DFT results

Formula  Space group  System  Theory  Remark  Result
orthorhombic Ti2NbCN2  Amm2  (100) biaxial strain, ε = -1%  DFT-r2SCAN  -  density of states within about 0.4 eV of the Fermi level 0.361 states/eV per atom; energy relative to the unstrained cell 5.042 meV/atom; mean in-plane stress, positive in tension -7.733 GPa
hexagonal La5Sn3  P6_3/mcm  (10-10) in-plane biaxial strain of +3%, no out-of-plane cell relaxation  DFT-PBEsol  -  density of states within about 0.4 eV of the Fermi level 1.134 states/eV per atom; energy relative to the unstrained cell 18.54 meV/atom; mean in-plane stress, positive in tension 2.943 GPa
trigonal AuCu9Ga2  P3m1  (0001) biaxial strain, ε = +0.8%  AM05  doubtful  density of states within about 0.4 eV of the Fermi level 0.318 states/eV per atom
trigonal Hf2WMo3N6  P3m1  pressurized to 4 GPa  rev-vdW-DF2  -  density of states within about 0.4 eV of the Fermi level 0.356 states/eV per atom
hexagonal ScAl2B3N6  P-6m2  using the GaAl2B3N6 cell parameters  rVV10  -  density of states within about 0.4 eV of the Fermi level 0.135 states/eV per atom
hexagonal Mn9InGa2  P-62m  (0001) biaxial strain, ε = +2%  DFT-PBEsol  doubtful  density of states within about 0.4 eV of the Fermi level 1.229 states/eV per atom; spin polarisation near the Fermi level -11.72 %; largest spin moment on one atom 1.018 μB; energy relative to the unstrained cell 10.46 meV/atom; mean in-plane stress, positive in tension 6.853 GPa
trigonal W2Re2SeTe7  P3m1  -  DFT-PBEsol  -  density of states within about 0.4 eV of the Fermi level 0.484 states/eV per atom; spin polarisation near the Fermi level 19.50 %; largest spin moment on one atom 0.501 μB
monoclinic PdAu4Cu3Sn4  C2/m  ε_[001] = -1.2%, uniaxial  DFT-r2SCAN  -  density of states within about 0.4 eV of the Fermi level 0.316 states/eV per atom; energy relative to the unstrained cell 0.717 meV/atom; uniaxial stress, positive in tension -1.203 GPa
trigonal In3Ga3N4As2  P3m1  (10-10) biaxial strain, ε = +1%  SCAN  -  density of states within about 0.4 eV of the Fermi level 0.075 states/eV per atom
WNbSi4  Cmme  -  DFT-r2SCAN  -  density of states within about 0.4 eV of the Fermi level 0.238 states/eV per atom
V4AlSe8  F-43m  -  DFT-r2SCAN  -  density of states within about 0.4 eV of the Fermi level 0.321 states/eV per atom; largest spin moment on one atom 1.495 μB
monoclinic LuSbP  C2  -  DFT-PBEsol  -  density of states within about 0.4 eV of the Fermi level 0.243 states/eV per atom